Calculated properties

r2SCAN gives Li5Ba4B30 [P4/m, No. 83] a mass per unit volume of 3.84 g/cm³, a decomposition energy (negative if stable) of 37 meV/atom, a cohesive energy of 5.57 eV atom⁻¹ and a density of states at the Fermi level of 0.06 per eV per atom.

r2SCAN+U gives CrMoO3 [P-3, No. 147] a mass per unit volume of 6.03 g/cm³ and a decomposition energy (negative if stable) of 12 meV/atom.

r2SCAN+rVV10 predicts that MnTiTe2 [Pnma, No. 62] has a mass per unit volume of 6.27 g/cm³, a decomposition energy (negative if stable) of 33 meV/atom, a cohesive energy of 4.01 eV atom⁻¹ and a density of states at the Fermi level of 0.05 per eV per atom.

r2SCAN predicts that Sc2IrO6 [P42/mnm] has a mass per unit volume of 5.98 g/cm³ and a cohesive energy of 6.00 eV atom⁻¹.

r2SCAN predicts that HfPtCu [Cmcm] has a mass per unit volume of 14.80 g/cm³, a decomposition energy (negative if stable) of -3 meV/atom, a cohesive energy of 6.16 eV atom⁻¹ and a density of states at the Fermi level of 0.35 per eV per atom.

r2SCAN predicts that Ta4V13Cr3B16 [I4/m, No. 87] has a mass per unit volume of 7.88 g/cm³, a decomposition energy (negative if stable) of 93 meV/atom, a cohesive energy of 6.35 eV atom⁻¹ and a density of states at the Fermi level of 0.36 per eV per atom.

r2SCAN+U predicts that CuVF4 [P21/c, No. 14] has a mass per unit volume of 4.47 g/cm³, a decomposition energy (negative if stable) of 101 meV/atom and a density of states at the Fermi level of 0.25 per eV per atom.

r2SCAN+rVV10 gives YAlAs2 [I4/mcm, No. 140] a mass per unit volume of 5.33 g/cm³, a decomposition energy (negative if stable) of 242 meV/atom, a cohesive energy of 4.53 eV atom⁻¹ and a density of states at the Fermi level of 0.15 per eV per atom.

r2SCAN predicts that YThFe2B2 [P4mm, No. 99] has a mass per unit volume of 7.56 g/cm³, a cohesive energy of 5.56 eV atom⁻¹ and a density of states at the Fermi level of 0.464 per eV per atom.

r2SCAN predicts that chromium(II) sulfide (CrS) [P21/c, No. 14] has a mass per unit volume of 4.14 g/cm³, a decomposition energy (negative if stable) of 12 meV/atom and a cohesive energy of 4.10 eV atom⁻¹. Measurements on CrS (phase not stated) find a density of 4.09 g/cm³ and a cohesive energy of 824 kJ/mol, or 4.27 eV per atom (heats of formation).

r2SCAN predicts that NiAlGe [P4/nmm, No. 129] (NM calculation) has a mass per unit volume of 5.90 g/cm³, a cohesive energy of 4.39 eV atom⁻¹ and a density of states at the Fermi level of 0.359 per eV per atom.

r2SCAN gives MnSc2S4 [Imma] a mass per unit volume of 2.99 g/cm³, a decomposition energy (negative if stable) of 127 meV/atom and a cohesive energy of 5.08 eV atom⁻¹. In experiments on MnSc2S4 (spinel, Fd-3m), the density is 3.03 g/cm³.

r2SCAN predicts that Cu20Zn3Be7O40 [I-4m2] has a mass per unit volume of 5.64 g/cm³, a decomposition energy (negative if stable) of 90 meV/atom and a cohesive energy of 4.28 eV atom⁻¹.

LAK predicts that ilmenite NaSbO3 [R-3] has a mass per unit volume of 4.93 g/cm³. Experiment gives it a density of 4.82 g/cm³ (brizziite, specific gravity).

r2SCAN+rVV10 predicts that Hg2ZnS3 [P42/mmc, No. 131] has a mass per unit volume of 6.64 g/cm³, a decomposition energy (negative if stable) of 153 meV/atom, a cohesive energy of 2.40 eV atom⁻¹ and a density of states at the Fermi level of 0.01 per eV per atom.

r2SCAN gives TiTaNb4Mn9Sn5 [I-4] a mass per unit volume of 8.43 g/cm³, a decomposition energy (negative if stable) of 45 meV/atom, a cohesive energy of 4.29 eV atom⁻¹ and a density of states at the Fermi level of 0.52 per eV per atom.